[hybrid DFT (HSE06)] Rb2ZnGe2O6 (C2221, #20): computed Eg (direct) = 4.80 eV, computed band gap with SOC = 4.80 eV
[DFT (r2SCAN)] Li3LaSm2Se6 (C2/m, #12) (remark: 4f levels left out): computed Eg (direct) = 2.38 eV
[r2SCAN+rVV10] Cs6SBr4 (R-3c, #167): computed Eg (direct) = 2.36 eV
[r2SCAN+U] RbMnAs2O7 (P-1): computed Eg (direct) = 1.73 eV
[r2SCAN+rVV10] Ca2EuI6 (C2/m, #12): computed Eg (direct) = 1.07 eV, computed band gap with SOC = 0.83 eV
[hybrid DFT (HSE06)] TlHg3F7 (C2/m, #12): computed Eg (direct) = 3.38 eV, computed band gap with SOC = 3.10 eV, computed direct gap Eg,dir with spin-orbit coupling included = 3.36 eV
[hybrid DFT (HSE06)] Ca2ScUS6 (P21/c): computed Eg (direct) = 2.48 eV
[hybrid DFT (HSE06)] Li3CeU2Se6 (C2/m, #12): computed Eg (direct) = 0.86 eV
[DFT (r2SCAN)] AcMgON (Pca21, #29): computed Eg (direct) = 1.52 eV, computed band gap with SOC = 1.35 eV
[hybrid DFT (HSE06)] Fe2TcCl8 (C2/m, #12): computed Eg (direct) = 1.69 eV
[hybrid DFT (HSE06)] IrBrCl2 (C2/m, #12): computed Eg (direct) = 3.04 eV, computed band gap with SOC = 2.93 eV, computed direct gap Eg,dir with spin-orbit coupling included = 3.00 eV
[hybrid DFT (HSE06)] La2(C4O4)(SO4)2·4H2O (P21/c, #14): computed Eg (direct) = 4.45 eV, computed band gap with SOC = 4.46 eV